We ran r²SCAN molecular dynamics on the O recoil in magnesia (Fm3̄m) (6 Mg nearest neighbours, 184-atom supercell at 0 K, initial velocity ~3° from [211] and 33° from the vector to one of those neighbours, aimed to miss the Mg atom 1.8 Å ahead by 1.1 Å) and found that its maximum excursion d_max of the primary knock-on atom (PKA) following a recoil of 39.1 eV is 2.59 Å and its maximum excursion d_max of the primary knock-on atom (PKA) following a recoil of 42.8 eV is 3.33 Å.

When a Ga atom (neighbours O at 1.93, 1.97, 1.98, 2.02 and 2.19 Å; H at 1.67 Å; nearest metal Ga at 2.81 Å; 1.67 Å from the defect) at interstitial H (charge -1; as H on metal; nearest metals Ga at 1.7 Å, Zn at 1.8 Å, Ga at 2.2 Å, Zn at 3.0 Å and Ga at 3.1 Å) in a-Ga-Zn-O (cation ratio Ga:Zn = 2:1) is calculated with DFT (r2SCAN) (remark: not checked against measurements; a learned potential made the glass; usually not the lowest form at this charge; without the cell's charged background, about 0.2 eV higher per unit of positive charge; with the core hole its sign may differ), the initial-state contribution to the Ga 1s binding energy shift from the average over Ga atoms in the defect-free film is -0.76 eV and the initial-state contribution to the Ga 1s binding energy shift, referenced to the same atom with no defect present is -0.35 eV.

When Ti at the CSL interface of Rh(111) with two graphene layers (solute on the most open Rh site, 0.81 nm² per solute atom, 13:16 surface-cell match, 13.9° rotation, graphene strain -1.6% and -1.6%) is calculated with r²SCAN+rVV10 (remark: not checked against measurements; an idealized interface, with no sites tried inside the graphene), the impurity segregation energy with respect to the substitutional position in bulk Rh (negative = attractive) is 0.27 eV.

We ran DD-PBE0 on HSE06 geometries on Ca_{Sn} in cassiterite (stannic oxide) (charge 0, spin 1, about C2v symmetry, nucleus: Sn with 6 O at 1.96 to 2.14 Å, 2.14 Å from the atom with the most spin, mean of 2 alike) (remark: the isotropic part lacks core polarization) and found that its ¹¹⁹Sn isotropic hyperfine parameter is 57.3 MHz and its A_dip(¹¹⁹Sn) (A∥ = A_iso + 2A_dip) is 2.82 MHz.

When the reaction SiH3Cl(g) → SiH3* + Cl* (dissociative adsorption) at two neighbouring atoms of a step's edge (bare C and bare C) on otherwise H-covered 4H-SiC(0001) with bilayer steps (2.62 nm² cell) is calculated with rev-vdW-DF2//r²SCAN+rVV10 (remark: not checked against measurements), the adsorption energy of the reactant before it reacts (negative values mean binding) is -0.26 eV and the reaction energy ΔE, separated reactants → product is -2.03 eV.

When an O atom (bonded to 1 In, 1 Ga and 1 Zn; 2.68 Å from the defect) at interstitial H (charge +1; as a hydroxyl; nearest metals Ga at 2.2 Å, Zn at 2.4 Å, Zn at 2.4 Å, Zn at 2.5 Å and In at 2.7 Å) in a-InGaZnO₄ (cooling rate 3 K/ps) is calculated with HSE06 on r²SCAN geometries (remark: such values missed their lab check; a learned potential made the glass), the C_Q(¹⁷O) is 4.97 MHz.

We ran DD-PBE0 on HSE06 geometries on a Mg_{Si}-Liᵢ pair in low quartz (silicon dioxide) (q = 0, S = 1/2, approximately C1 symmetry) and found that its integrated spin density summed over all Li sites is 0.00 electrons, its integrated spin density summed over all Mg sites is 0.00 electrons, its integrated spin density summed over all O sites is 1.01 electrons and its integrated spin density summed over all Si sites is -0.01 electrons.

When an O atom (bonded to 1 In, 1 Ga and 1 Zn at 1.82 to 2.17 Å) in amorphous mixed oxide of indium, gallium and zinc in the atomic proportions 3:1:1 (no defects, quench #6) is calculated with HSE06 on r²SCAN geometries (remark: such values missed their lab check; a learned potential made the glass), the C_Q(¹⁷O) is 4.93 MHz.